First-principles data

Compound & Symmetry & Case & Theory & Remark & Result & measured \\
\hline
Zn₂Cu & P4/nmm & biaxially strained by -2.4% in the (001) plane & LDA & - & density of states within about 0.2 eV of the Fermi level 0.218 states/eV per atom & - \\
Ta4CuAl3 & P3m1 & - & r²SCAN & - & density of states within about 0.2 eV of the Fermi level 0.688 states/eV per atom & - \\
Mn₃Rh & Pm3̄m & biaxially strained by +2.25% in the (001) plane & PBEsol+SOC & - & density of states within about 0.2 eV of the Fermi level 1.459 states/eV per atom; largest spin moment on one atom 0.585 μB; largest orbital moment on one atom, in size 0.009 μB & unstrained Mn3Rh (cubic, Pm-3m): ordered moment 3.5 μB (for Mn, 4.2 K) \\
In₃Sb₂ & P3̄m1 & - & PBEsol & - & density of states within about 0.2 eV of the Fermi level 0.343 states/eV per atom & - \\
BaCdIn₃ & I4̄m2 & uniaxially strained by +1% along [100] & HSE06 & - & density of states within about 0.2 eV of the Fermi level 0.283 states/eV per atom; energy relative to the unstrained cell 0.583 meV/atom; uniaxial stress, positive in tension 0.596 GPa & - \\
SrPdZn2 & R3m & - & PBEsol & - & density of states within about 0.2 eV of the Fermi level 0.469 states/eV per atom; mean Fermi velocity 6.688 10⁵ m/s; shear modulus (Hill average) 22.52 GPa; Young's modulus (Hill average) 59.40 GPa; elastic constant C11 122.3 GPa; elastic constant C12 62.85 GPa & - \\
ZrPt2Ga & P63/mmc & - & mBEEF & - & density of states within about 0.2 eV of the Fermi level 0.448 states/eV per atom & - \\
LuPt₂Si₂ & I4/mmm & fixed LuCr₂Si₂ cell & HSE06 & - & density of states within about 0.2 eV of the Fermi level 0.330 states/eV per atom & - \\
D019 Fe₃Ga & P6₃/mmc & uniaxially strained by +1.6% along [0001] & r²SCAN+SOC & - & density of states within about 0.2 eV of the Fermi level 0.528 states/eV per atom; largest spin moment on one atom 2.511 μB; largest orbital moment on one atom, in size 0.044 μB & unstrained Fe3Ga (Fm-3m): ordered moment 2.18 μB (for Fe, 298 K, site D) \\
Sr2MnO2Cl2 & I4/mmm & +0.8% uniaxial strain along [001] & PBEsol & - & density of states within about 0.2 eV of the Fermi level 0.322 states/eV per atom; spin polarisation near the Fermi level -71.59 %; largest spin moment on one atom 3.478 μB; energy relative to the unstrained cell 0.208 meV/atom; uniaxial stress, positive in tension 0.486 GPa & - \\
W₃TiN₄ & P3m1 & - & vdW-DF2 & - & density of states within about 0.2 eV of the Fermi level 0.490 states/eV per atom & - \\
Gd₃AlC & Pm3̄m & biaxially strained by -3.6% in the (001) plane & optB88-vdW+U+SOC & - & density of states within about 0.2 eV of the Fermi level 0.502 states/eV per atom; largest spin moment on one atom 6.864 μB; largest orbital moment on one atom, in size 0.006 μB & - \\
Ca₂FeO₃ & Immm & fixed Sr₂FeO₃ cell & r²SCAN+SOC & - & density of states within about 0.2 eV of the Fermi level 0.215 states/eV per atom; largest spin moment on one atom 3.191 μB; largest orbital moment on one atom, in size 0.039 μB & - \\
Cu₃Sn & Pm3̄m & - & vdW-DF3-opt1 & - & density of states within about 0.2 eV of the Fermi level 0.289 states/eV per atom; mean Fermi velocity 10.82 10⁵ m/s & - \\
Ti₂CS & R3m & - & LDA & doubtful: the average over energy may be far from the value at the Fermi level itself, and can even change the other way & density of states within about 0.2 eV of the Fermi level 0.157 states/eV per atom & - \\
GdTeSe2O & P4/nmm & +3.6% shear strain between [100] and [001] & r²SCAN & - & density of states within about 0.2 eV of the Fermi level 0.129 states/eV per atom; spin polarisation near the Fermi level 0.46 %; largest spin moment on one atom 6.928 μB; energy relative to the unstrained cell 1.731 meV/atom; shear stress 0.673 GPa & - \\
InBi (indium monobismuthide) & P4/nmm & - & optB88-vdW & - & density of states within about 0.2 eV of the Fermi level 0.295 states/eV per atom; mean Fermi velocity 5.769 10⁵ m/s & - \\
WVC2 & R-3m & on the lattice of WTiC2 & r²SCAN & - & density of states within about 0.2 eV of the Fermi level 0.564 states/eV per atom; mean Fermi velocity 5.430 10⁵ m/s; Drude plasma energy (mean over directions) 6.989 eV; Drude plasma energy (in the basal plane) 7.045 eV; Drude plasma energy (along c) 6.876 eV; resistivity times mean free path, ρλ (mean over directions) 6.054 10⁻¹⁶ Ω m² & - \\
rhombohedral Bi & R-3m & +1.5% uniaxial strain along [1-100] & r²SCAN+rVV10 & - & density of states within about 0.2 eV of the Fermi level 0.066 states/eV per atom; energy relative to the unstrained cell 1.065 meV/atom; uniaxial stress, positive in tension 0.710 GPa & - \\
Ta₂VCo₂Ru & C2/m & - & r²SCAN+rVV10 & - & density of states within about 0.2 eV of the Fermi level 1.001 states/eV per atom & - \\
MgLaSn & I4/mmm & - & PBEsol & - & density of states within about 0.2 eV of the Fermi level 0.536 states/eV per atom; shear modulus (Hill average) 33.83 GPa; Young's modulus (Hill average) 84.14 GPa; elastic constant C11 97.34 GPa; elastic constant C12 50.90 GPa; elastic constant C13 21.06 GPa & - \\
SrPtSb & P6₃/mmc & - & r²SCAN & - & density of states within about 0.2 eV of the Fermi level 0.695 states/eV per atom; Drude plasma energy (mean over directions) 4.658 eV; Drude plasma energy (in the basal plane) 5.582 eV; Drude plasma energy (along c) 1.670 eV; resistivity times mean free path, ρλ (mean over directions) 15.63 10⁻¹⁶ Ω m²; resistivity times mean free path, ρλ (in the basal plane) 11.39 10⁻¹⁶ Ω m² & - \\
Nb₃WCN₂ & Imm2 & - & HISS & - & density of states within about 0.2 eV of the Fermi level 0.252 states/eV per atom & - \\
Nb₂Mo₂CN₃ & P2/m & - & revTPSS & - & density of states within about 0.2 eV of the Fermi level 0.268 states/eV per atom & - \\
VTiSiC₃ & P3m1 & - & AM05 & - & density of states within about 0.2 eV of the Fermi level 0.434 states/eV per atom & - \\
NaO3 & P21 & +1% uniaxial strain along [001] & r²SCAN & - & density of states within about 0.2 eV of the Fermi level 1.140 states/eV per atom; energy relative to the unstrained cell 0.000 meV/atom; uniaxial stress, positive in tension 0.191 GPa & - \\
MnPt₂ & Immm & - & HLE17 & not the ground state & density of states within about 0.2 eV of the Fermi level 0.486 states/eV per atom; mean Fermi velocity 5.498 10⁵ m/s; spin polarisation near the Fermi level -20.31 %; largest spin moment on one atom 4.276 μB & - \\
Sn2CGe & P63mc & - & r²SCAN & - & density of states within about 0.2 eV of the Fermi level 0.173 states/eV per atom & - \\
Ta₄Au & I4/m & biaxially strained by +2% in the (110) plane & HISS & - & density of states within about 0.2 eV of the Fermi level 0.620 states/eV per atom; energy relative to the unstrained cell 9.777 meV/atom; mean in-plane stress, positive in tension 4.170 GPa & - \\
Sr₂Zn₃Al₅ & P4̄m2 & - & HSE06 & doubtful & density of states within about 0.2 eV of the Fermi level 0.271 states/eV per atom & - \\
Cd4SSe3 & R-3m & - & PBEsol & doubtful & density of states within about 0.2 eV of the Fermi level 0.243 states/eV per atom & - \\
HfAg₂In & P2/m & - & HSE06 & - & density of states within about 0.2 eV of the Fermi level 0.340 states/eV per atom; mean Fermi velocity 6.535 10⁵ m/s & - \\